- Ag₂F₂HgS (Cmcm, orthorhombic): DFT-r2SCAN ρ 7.07 g/cc, energy above the convex hull of competing phases 34 meV/atom, E_coh per atom 2.69 eV/atom
- Sm3TiSb5 (P63/mcm): r²SCAN+rVV10 ρ 7.92 g/cc, energy above the convex hull of competing phases 44 meV/atom, DOS at the Fermi level 0.35 per eV per atom
- F₆MgSi (P312, trigonal): DFT-r2SCAN ρ 3.21 g/cc, energy above the convex hull of competing phases 11 meV/atom, E_coh per atom 5.06 eV/atom
- Cl₆Cs₂KSc (P2₁/c, monoclinic), spin polarisation off: r²SCAN+rVV10 ρ 2.96 g/cc, E_coh per atom 3.94 eV/atom
- Cl₄FeNa₂ (Pbam, orthorhombic): r²SCAN+U+rVV10 ρ 2.69 g/cc, energy above the convex hull of competing phases 3 meV/atom
- H₈Hf₃Mg (Pm-3m, cubic): DFT-r2SCAN ρ 9.18 g/cc, energy above the convex hull of competing phases -4 meV/atom, E_coh per atom 3.76 eV/atom, DOS at the Fermi level 0.10 per eV per atom
- CNTi₂ (P4/mmm, tetragonal): DFT-r2SCAN ρ 5.17 g/cc, energy above the convex hull of competing phases 6 meV/atom, E_coh per atom 6.94 eV/atom, DOS at the Fermi level 0.31 per eV per atom
- Cu₂MgO₈P₂ (P1, triclinic): DFT-r2SCAN ρ 3.98 g/cc, energy above the convex hull of competing phases 4 meV/atom, E_coh per atom 5.06 eV/atom